{"formula": "Al_3 cluster on the clean distorted cubic TaN(100) surface", "case": "most stable structure located, not reacted with the substrate", "xc": "RPBE", "remark": "the same calculation in r2SCAN+rVV10 missed its lab check; a soft, vacancy-free slab, unlike the real crystal", "cluster binding energy per atom vs. separated adatoms on the surface (positive = bound) [eV]": 0.17, "single-atom removal energy, referenced to an isolated adatom on the surface [eV]": 0.28, "E/atom above the bulk metal [eV]": 0.36, "energy released per atom on forming the adsorbed cluster from free gas-phase atoms (positive if exothermic) [eV]": 2.80}
{"formula": "Ti5 cluster adsorbed on clean alpha-Al2O3(0001)", "case": "most stable structure located, not reacted with the substrate", "xc": "DFT-PBEsol", "remark": "the same calculation in r2SCAN+rVV10 missed its lab check; a much lower form may have been missed", "cluster binding energy per atom vs. separated adatoms on the surface (positive = bound) [eV]": 0.98, "single-atom removal energy, referenced to an isolated adatom on the surface [eV]": 0.93, "E/atom above the bulk metal [eV]": 1.23, "energy released per atom on forming the adsorbed cluster from free gas-phase atoms (positive if exothermic) [eV]": 4.59, "E_frag (3 + 2 atoms, fragments adsorbed) [eV]": 1.06}
{"formula": "a 4-atom Ni cluster on Ru(0001), with a quarter layer of O in hcp hollows (2×2)", "case": "lowest form found, unreacted with the surface", "xc": "RPBE", "remark": "the same calculation in r2SCAN+rVV10 missed its lab check; rests on an intact structure that is metastable against reacting with the surface", "cluster binding energy per atom vs. separated adatoms on the surface (positive = bound) [eV]": 0.40, "single-atom removal energy, referenced to an isolated adatom on the surface [eV]": 0.56, "E/atom above the bulk metal [eV]": 0.71, "energy released per atom on forming the adsorbed cluster from free gas-phase atoms (positive if exothermic) [eV]": 3.43, "E_frag (2 + 2 atoms, fragments adsorbed) [eV]": 1.30}
{"formula": "a 3-atom Fe cluster on bare monoclinic HfO2(-111)", "case": "lowest form found, unreacted with the surface", "xc": "r2SCAN+rVV10", "remark": "this method missed its lab check; rests on an intact structure that is metastable against reacting with the surface", "cluster binding energy per atom vs. separated adatoms on the surface (positive = bound) [eV]": 0.81, "single-atom removal energy, referenced to an isolated adatom on the surface [eV]": 1.39}
{"formula": "Ti_2/ZnO(10-10) (wurtzite, bare surface)", "case": "most stable structure found, including reactions with the surface", "xc": "r2SCAN+rVV10", "remark": "this method missed its lab check; may include a change of the surface itself; it reacts with the surface, and a lower structure may well be missing", "cluster binding energy per atom vs. separated adatoms on the surface (positive = bound) [eV]": 0.51, "E/atom above the bulk metal [eV]": -2.33, "energy released per atom on forming the adsorbed cluster from free gas-phase atoms (positive if exothermic) [eV]": 7.21}
{"formula": "4-atom In nanocluster on the Si(100)-(2×1) surface whose dimer atoms are each terminated by one H", "case": "most stable structure located, not reacted with the substrate", "xc": "rev-vdW-DF2", "remark": "the same calculation in r2SCAN+rVV10 missed its lab check; rests on an intact structure that is metastable against reacting with the surface; the flat form isn't level", "cluster binding energy per atom vs. separated adatoms on the surface (positive = bound) [eV]": 0.42, "single-atom removal energy, referenced to an isolated adatom on the surface [eV]": 0.68, "energy released per atom on forming the adsorbed cluster from free gas-phase atoms (positive if exothermic) [eV]": 1.51, "E_frag (2 + 2 atoms, fragments adsorbed) [eV]": 0.74}
{"formula": "niobium cluster containing 6 atoms, supported on copper(111)", "case": "most stable structure located, not reacted with the substrate", "xc": "r2SCAN+rVV10", "remark": "this method missed its lab check; a larger cell may hold a lower, longer shape", "cluster binding energy per atom vs. separated adatoms on the surface (positive = bound) [eV]": 1.90, "single-atom removal energy, referenced to an isolated adatom on the surface [eV]": 2.33, "E/atom above the bulk metal [eV]": 1.43, "energy released per atom on forming the adsorbed cluster from free gas-phase atoms (positive if exothermic) [eV]": 5.33, "E_frag (4 + 2 atoms, fragments adsorbed) [eV]": 2.04, "E_frag (3 + 3 atoms, fragments adsorbed) [eV]": 2.32}
{"formula": "5-atom Al cluster on the TiN(111) surface terminated with a monolayer of O substituting for the next N layer", "case": "most stable structure located, not reacted with the substrate", "xc": "DFT-PBEsol", "remark": "the same calculation in r2SCAN+rVV10 missed its lab check; a larger cell may hold a lower, longer shape; an idealized termination", "cluster binding energy per atom vs. separated adatoms on the surface (positive = bound) [eV]": -0.16, "single-atom removal energy, referenced to an isolated adatom on the surface [eV]": -0.49, "E/atom above the bulk metal [eV]": 0.24, "energy released per atom on forming the adsorbed cluster from free gas-phase atoms (positive if exothermic) [eV]": 3.57, "E_frag (3 + 2 atoms, fragments adsorbed) [eV]": -0.23}
{"formula": "a 4-atom Sn cluster on α-cristobalite SiO2(101) with 4.9 single silanols per nm²", "case": "lowest form found, unreacted with the surface", "xc": "rev-vdW-DF2", "remark": "the same calculation in r2SCAN+rVV10 missed its lab check", "cluster binding energy per atom vs. separated adatoms on the surface (positive = bound) [eV]": 1.77, "E_frag (2 + 2 atoms, fragments adsorbed) [eV]": 3.58}
{"formula": "Mo_6 on single-layer MoS2", "case": "most stable structure located, not reacted with the substrate", "xc": "DFT-PBEsol", "remark": "the same calculation in r2SCAN+rVV10 missed its lab check", "cluster binding energy per atom vs. separated adatoms on the surface (positive = bound) [eV]": 2.67, "E/atom above the bulk metal [eV]": 2.47, "energy released per atom on forming the adsorbed cluster from free gas-phase atoms (positive if exothermic) [eV]": 4.65, "E_frag (3 + 3 atoms, fragments adsorbed) [eV]": 5.51}
{"formula": "adsorbed W3 cluster on the basal plane of monolayer 1T-HfS2", "case": "most stable structure located, not reacted with the substrate", "xc": "DFT-PBEsol", "remark": "the same calculation in r2SCAN+rVV10 missed its lab check; rests on an intact structure that is metastable against reacting with the surface", "cluster binding energy per atom vs. separated adatoms on the surface (positive = bound) [eV]": 0.12, "single-atom removal energy, referenced to an isolated adatom on the surface [eV]": 1.30, "E/atom above the bulk metal [eV]": 3.35, "energy released per atom on forming the adsorbed cluster from free gas-phase atoms (positive if exothermic) [eV]": 5.80}
{"formula": "2-atom Ir cluster on clean Ge(100), p(2×2) asymmetric-dimer reconstruction", "case": "most stable structure found, including reactions with the surface", "xc": "HSE06+D3(BJ)//r2SCAN+rVV10", "remark": "the same calculation in r2SCAN+rVV10 missed its lab check; may include a change of the surface itself; an atom lies within the surface; it reacts with the surface, and a lower structure may well be missing", "cluster binding energy per atom vs. separated adatoms on the surface (positive = bound) [eV]": 1.31, "energy released per atom on forming the adsorbed cluster from free gas-phase atoms (positive if exothermic) [eV]": 6.50}